First-principles data

* La8Pt3Te5 (01-12) surface (No. 166): r²SCAN surface energy 0.54 J/m2
* CsTlCu2O2 (No. 31): r2SCAN+U formation energy -0.86 eV/atom